First-principles data

According to DFT (LDA), Rb$_{2}$P$_{2}$SO$_{5}$ (#44) has a mean high-frequency relative permittivity of 2.442 and a n$_{avg}$ (long-wavelength limit, mean over directions) of 1.563.

According to GAM, chalcopyrite zinc silicon nitride (ε$_{biax}$ = +2% in the (110) plane) has a mean high-frequency relative permittivity of 4.919 and a n$_{avg}$ (long-wavelength limit, mean over directions) of 2.218. In the lab, ZnSiN2 (Pna21) shows a refractive index of 2.205 (film, at 676.4 nm, along c, TE max guided mode, assumed to be n_z).

According to DFT (PBEsol), Mg3HfZr2Ir3In3 (Imm2) (remark: doubtful) has a mean high-frequency relative permittivity of 20.04 and a n$_{avg}$ (long-wavelength limit, mean over directions) of 4.476.

According to DFT (r2SCAN), Fr$_{4}$Na$_{4}$TeSe$_{3}$ (#107) has a mean high-frequency relative permittivity of 4.047, a n$_{avg}$ (long-wavelength limit, mean over directions) of 2.012 and a birefringence Δn (n$_{e}$ − n$_{o}$) of -0.010.

At the DFT (r2SCAN) level, Ag$_{2}$CdSiSe$_{2}$Te$_{2}$ (#5) (remark: doubtful) shows a mean high-frequency relative permittivity of 8.236 and a n$_{avg}$ (long-wavelength limit, mean over directions) of 2.870.

According to r²SCAN+D3(BJ)-ATM, Na$_{2}$LiAg$_{3}$C$_{6}$ (#155) (uniaxial ε_[11$\bar{2}$0] = +2.25%, ε$_{⊥}$ = 0) has a mean high-frequency relative permittivity of 3.512 and a n$_{avg}$ (long-wavelength limit, mean over directions) of 1.874.

According to DFT (LDA), KHIBr (#186) has a mean high-frequency relative permittivity of 2.609, a n$_{avg}$ (long-wavelength limit, mean over directions) of 1.615 and a birefringence Δn (n$_{e}$ − n$_{o}$) of 0.306.

At the DFT (PBEsol) level, Sr$_{2}$PtH$_{4}$ (#139) (remark: doubtful: the k-mesh, or the interpolation on it, may be too coarse) shows a mean high-frequency relative permittivity of 9.990.